Simulation summary

With PBEsol+DMFT, we obtain for CoInO4 (P21/c) a largest lasting moment of a d shell in the paramagnet of 1.785 μB and a largest instantaneous moment of a d shell of 2.218 μB. Calculations on SrCaRu₂Ge₂ (P4mm, No. 99) with PBEsol+DMFT yield a largest lasting moment of a d shell in the paramagnet of 0.022 μB, a largest instantaneous moment of a d shell of 1.412 μB and a mass enhancement of the quasiparticles of 1.083. With PBEsol+DMFT, we obtain for Hf2TiTe6 (P-3m1) a largest lasting moment of a d shell in the paramagnet of 0.128 μB, a largest instantaneous moment of a d shell of 1.519 μB and a mass enhancement of the quasiparticles of 1.089. Calculations on TiAg₃ (P6₃/mmc, No. 194) with PBEsol+DMFT yield a largest lasting moment of a d shell in the paramagnet of 0.878 μB, a largest instantaneous moment of a d shell of 1.859 μB and a mass enhancement of the quasiparticles of 1.674. Calculations on LiAgRuH6 (P-6m2) with PBEsol+DMFT yield a largest lasting moment of a d shell in the paramagnet of 0.169 μB, a largest instantaneous moment of a d shell of 1.421 μB and a mass enhancement of the quasiparticles of 1.158. Calculations on TiTa₃Si₂ (Fmm2, No. 42) with PBEsol+DMFT yield a largest lasting moment of a d shell in the paramagnet of 0.097 μB, a largest instantaneous moment of a d shell of 1.608 μB and a mass enhancement of the quasiparticles of 1.043. Calculations on CV2 (P-3m1) (+2% uniaxial strain along [0001]) with PBEsol+DMFT yield a largest lasting moment of a d shell in the paramagnet of 0.073 μB, a largest instantaneous moment of a d shell of 1.776 μB and a mass enhancement of the quasiparticles of 1.219. With PBEsol+DMFT, we obtain for NiZn₂Al₆ (P-62m, No. 189) a largest lasting moment of a d shell in the paramagnet of 0.018 μB, a largest instantaneous moment of a d shell of 0.942 μB and a mass enhancement of the quasiparticles of 1.019. Calculations on NbPtCu₄ (F-43m, No. 216) (-1.6% biaxial strain parallel to (110)) with PBEsol+DMFT yield a largest lasting moment of a d shell in the paramagnet of 0.137 μB, a largest instantaneous moment of a d shell of 1.774 μB and a mass enhancement of the quasiparticles of 1.055. With PBEsol+DMFT, we obtain for BaRuN (P4₂/mmc, No. 131) a largest lasting moment of a d shell in the paramagnet of 0.477 μB, a largest instantaneous moment of a d shell of 1.590 μB and a mass enhancement of the quasiparticles of 1.591. Calculations on γ′-trinickel aluminide (Pm-3m, No. 221) (+0.8% biaxial strain parallel to (001)) with PBEsol+DMFT yield a largest lasting moment of a d shell in the paramagnet of 0.157 μB, a largest instantaneous moment of a d shell of 1.004 μB and a mass enhancement of the quasiparticles of 1.668. With PBEsol+DMFT, we obtain for HfV2S4Se2 (P-3m1) (on the lattice of TiV2S4Se2) a largest lasting moment of a d shell in the paramagnet of 0.673 μB, a largest instantaneous moment of a d shell of 1.915 μB and a mass enhancement of the quasiparticles of 1.641.